formula & space group & case & functional & mean distance to the closest neighbouring atom [Å] & separation of the film's two opposite outermost atomic planes [Å] & shortest nearest-neighbor distance [Å] \\
\hline
PbCaO2 & Pmma & (100) surface, 7.4 Å film & GGA-PBE & 2.276 & 5.027 & 2.219 \\
B₂AlAsSb₂(112̄0) slab & #156 & t_film = 5.7 Å & GGA-PBEsol & 2.205 & 4.558 & 2.005 \\